ottemannite S3Sn2 was studied in a thermal average over PBEsol's bands (fitted to HSE06's), where its hole conductivity effective mass (HSE06 bands) equals 0.839 m0.